Calculations on HgZn3Te4 (Amm2) (-2% uniaxial strain along [010]) with LDA yield an atomic volume of 28.7 Å³/atom. In experiments on unstrained LiFeP (anti-PbFCl structure, P4/nmm), a = 3.692, c = 6.031 Å. Calculations on LiFeP (No. 129) (+4.5% strain applied along the [110] axis) with GGA-PBEsol (remark: doubtful) yield a c lattice constant of 5.777 angstrom. Calculations on ZnSiPSb (No. 25) with revPBE yield an average Fermi velocity of 3.104 10⁵ m/s. Calculations on Mo4InSe8 (No. 216) with GGA-PBE (remark: doubtful) yield a DOS within ~0.4 eV of E_F of 0.379 states/eV per atom and a spin polarisation in the vicinity of the Fermi level of -25.02 %.